Calculated properties

We ran optB88-vdW//rev-vdW-DF2 on the reaction MoOCl3* → MoOCl2* + Cl* on Si-terminated Mo3Si(110) (remark: this method puts whole depositions too far uphill) and found that its reaction energy with each species adsorbed separately is -0.19 eV.

We ran r²SCAN+rVV10 on the reaction Hf(OiPr)4 → Hf(OiPr)3* + OiPr* (Hf(OiPr)4 = tetraisopropoxohafnium) at a full inhibitor layer of acetic acid (bound by AcOH → C2H3O2* + ½ H2; 7.4 per nm²), less one molecule per cell, on W (110), bare (surface cell area 1.48 nm²) (remark: not checked against measurements; the inhibitors move aside, over an unknown barrier) and found that its reaction energy with the products still adsorbed, referenced to the separated reactants is 1.39 eV.

We ran rev-vdW-DF2 on H2(a) + O(a) → OH(a) + H(a) on Mo(321) (remark: not checked against measurements) and found that its reaction energy with each species adsorbed separately is -0.31 eV.

We ran optB88-vdW//rev-vdW-DF2 on the hydrogen-transfer step NH3* + Me-amd* → NH2* + HMe-amd* over Ir(111) (HMe-amd: N,N'-dimethylacetamidine, Me-amd: N,N'-dimethylacetamidinate) (remark: not checked against measurements) and found that its reaction energy with each species adsorbed separately is 0.54 eV.

We ran HSE06-D3(BJ)//r²SCAN+rVV10 on the reaction H* + H* → H2(g) (recombinative desorption) at two bonded surface atoms (Ge-H and Sn-H) on H-covered Ge(110) (1.36 nm² cell) (remark: not checked against measurements; the surface rearranged as it relaxed) and found that its reaction energy to the separated products is 1.01 eV, its reaction energy ΔE before by-product desorption, products adsorbed is 0.93 eV and its E_des of the gaseous product is 0.08 eV.

When the reaction [CH3S]* + Hf(NMe2)4 → NMe2* + [CH3S]Hf(NMe2)3 (Hf(NMe2)4 = tetrakis(dimethylamido)hafnium) at a full inhibitor layer of methanethiol (bound by MeSH → CH3S* + ½ H2; 6.1 per nm²) on Cu (111), bare (surface cell area 1.48 nm²) is calculated with r²SCAN+rVV10 (remark: not checked against measurements), the reaction energy with the products still adsorbed, referenced to the separated reactants is 1.11 eV.

When the reaction [C2H5O]* + Mo(PhEt)2 → [C2H5O]Mo(PhEt)* + PhEt (Mo(PhEt)2 = bis(ethylbenzene)molybdenum) at a full inhibitor layer of ethanol (bound by EtOH + OH* → C2H5O* + H2O; 5.4 per nm²) on amorphous Al2O3 with 7.2×10¹⁴ OH/cm² (surface cell area 1.11 nm²) is calculated with HSE06-D3(BJ)//r²SCAN+rVV10 (remark: not checked against measurements; one patch of a glass that a learned potential made; the separated products may be too high; the slab has a lower form), the overall energy change of reaction from isolated reactants to isolated products is 2.11 eV.

When the etch step (*O)3Si(CH3) + HF(g) + NH3(g) → (*O)2SiF(CH3) + *OH + NH3(g) (HF breaking the Si-O back bond, with NH3 as the proton's relay) on amorphous SiO2 surface bearing 4.1 Si-CH3 groups per square nanometer (Si center with bond distances of 1.61, 1.64 and 1.66 Å to O and 1.84 Å to C before reaction, 1.66 Å bond cleaved, 1.45 nm² simulation cell) is calculated with r²SCAN+rVV10 (remark: not checked against measurements; may include the release of crowding strain; one patch of a glass that a learned potential made; one site of one small amorphous model), the relative energy of the separated products (separated reactants = 0) is -1.65 eV and the final-state energy relative to the separated reactants (products still adsorbed) is -2.41 eV.

When the reaction Si-N + HF → Si-F + H-N of one molecule with one Si-N bond in H-containing amorphous SiOCN (11 at.% H, simulated as Si40O40N18C10H14) (averaged over 3 representative bonds) is calculated with r²SCAN+rVV10 (remark: this method missed its lab check on reaction energies; the glass is a bond-switching model; at some sites the attacked bond doesn't fully break), the reaction energy relative to the gas-phase molecule and the pristine glass (negative = exothermic) is 0.41 eV.

When CHCHC* decomposition to CHC* and CH* over the Si-terminated (210) facet of TiSi (lattice parameters ordered b < c < a) is calculated with RPBE//rev-vdW-DF2 (remark: not checked against measurements), the reaction energy with each species adsorbed separately is 0.66 eV.

When the etch step (*Si)SiF3 + F(g) → *Si• + SiF4(g) (F• breaking the last Si-Si back bond; once the site has reacted with 2 F2) on Si0.5Ge0.5(100)(2×1) with one F per dimer atom (Si site with initial bonds d(Si–F) = 1.56, 1.59 and 1.60 Å, d(Si–Si) = 2.34 Å, A_cell = 1.22 nm²) is calculated with HSE06-D3(BJ)//r²SCAN+rVV10 (remark: not checked against measurements; one random arrangement of the alloy), the ΔEr from isolated reactants to desorbed products is -4.06 eV.

When the reaction CH2CCHCCH* → CHCCHCCH* + H* on Si-terminated PtSi(011) (axes b < a < c) is calculated with RPBE//rev-vdW-DF2 (remark: not checked against measurements), the reaction energy with each species adsorbed separately is 0.35 eV.

We ran PBE0-D3(BJ) on r²SCAN+rVV10 geometries on the reaction Si-CH3 + HCl → Si-Cl + CH4 of one molecule with one Si-CH3 bond in porous organosilicate glass (SiCOH) with two methyl groups to three Si (modelled as Si27C18O45H54) (at one 1.84 Å bond picked for a low transition state, with the attacked Si bonded to O at 1.62, O at 1.62, O at 1.63 and C at 1.84 Å, and the leaving C to 3 H and 1 Si at angles of 111°, 111° and 112° to the bond) (remark: the same calculation in r2SCAN+rVV10 missed its lab check on reaction energies; the glass is a bond-switching model) and found that its reaction energy (relative to the gas-phase molecule and pristine glass, by-product in the gas phase, negative if exothermic) is -1.01 eV.

We ran optB88-vdW//rev-vdW-DF2 on the reaction Ni(EtCp)* → Ni* + (EtCp)* on Ni/Si-terminated NiSi(111) (remark: this method puts whole depositions too far uphill) and found that its reaction energy with each species adsorbed separately is -0.25 eV.

When the decomposition of chemisorbed or physisorbed CH3CCH to surface-bound CH2CCH and H on Al/Sc-terminated Al3Sc(111) is calculated with rev-vdW-DF2 (remark: not checked against measurements), the reaction energy with each species adsorbed separately is 0.27 eV.

We ran RPBE//rev-vdW-DF2 on the reaction COH* → CO* + H* on Si-terminated C49-TiSi2(021) (axes a < c < b) (remark: not checked against measurements) and found that its reaction energy with each species adsorbed separately is -0.72 eV.